Computed values

B2 In1 O6 Tl1 in No. 148, (10-14) slab by band alignment in G0W0 (on r2SCAN's bands) -> IP (G0W0) 8.71 eV, E_vac − E_CBM (G0W0, most stable face) 4.84 eV
Ru2GaAs in P21, (100) surface by the study of adsorption in HSE06+D4 (starting from r2SCAN+rVV10's structures) -> adsorption energy of carbon from HSE06 with the D4 dispersion correction 2.60 eV
Ba1 Lu1 Se1 Sn2 Y1 in No. 59, wavelength: 633, thickness: 10 by r2SCAN+rVV10, from the optical spectrum -> intraband plasma frequency 2.60 eV
Hf1 In3 Mn3 O12 Sb1 in No. 146 by r2SCAN+U -> density ρ 6.53 g/cm3
Al4 Ca1 Ti1 in No. 129 by DFT-r2SCAN -> bulk modulus B_0 59 GPa
S2 Sc2 Se1 in No. 71, substitutional magnesium impurity at the scandium site by the study of a defect (r2SCAN, against HSE06's band edges, with one trapped carrier's self-interaction removed) -> formation energy of the dopant with the Fermi level at midgap 0.51 eV
InSb in P-3m1 by r2SCAN+rVV10 -> density ρ 5.61 g/cm3, cohesive energy per atom 2.87 eV/atom, total density of states (TDOS) at E_F 0.031 per eV per atom [experimental value: InSb (cubic, F-43m): density = 5.775 g/cm³ (300 K); InSb (zincblende, F-43m): cohesive energy = 2.8 eV per atom]
Al2 Cu2 Sr1 in No. 139, (110) slab by DFT-r2SCAN -> surface energy γ 1.1 J m-2
Ge1 Hf1 Si1 in No. 63 by DFT-r2SCAN -> G-modulus 87 GPa, modulus of elasticity in tension 212 GPa
Cs2InGaF6 in R3 by DFT-r2SCAN -> magnetic moment 0.0 Bohr magnetons per atom
B1 Ba1 N1 O1 in No. 161 by DFT-HSE06 -> calculated smallest direct gap 4.13 eV, calculated E_gap with SO coupling 4.11 eV, density ρ 4.79 g/cm3, energy above the convex hull of competing phases 37 meV per atom
α-ThSi2-type LaSi2 in I41/amd by DFT-r2SCAN -> average vacancy-set energy 0.81 eV